{"compound": "Hf6IrCo", "space_group": "I4/mmm, #139", "method": "MACE-MPA-0 (machine-learned potential)", "Voigt–Reuss–Hill shear modulus [GPa]": 42.37, "aggregate Young's modulus Y (VRH) [GPa]": 114.5, "elastic modulus C11 [GPa]": 179.7, "elastic modulus C12 [GPa]": 107.2, "elastic modulus C13 [GPa]": 108.7, "elastic modulus C33 [GPa]": 154.2}
{"compound": "KGdSeS", "space_group": "P2/m, #10", "method": "DFT (PBEsol)", "⟨d⟩ from the K site to its 6 NNs [angstrom]": 3.230}
{"compound": "Cd2Ge3O8", "space_group": "C2/m, #12", "system": "+1.2% uniaxial deformation along [100]", "method": "r2SCAN meta-GGA", "effective mass of electrons [m₀]": 0.26}
{"compound": "ordered Sn0.5Si0.5O2", "space_group": "R3m, #160", "method": "HSE06 hybrid DFT", "formation energy [eV per atom]": -2.12}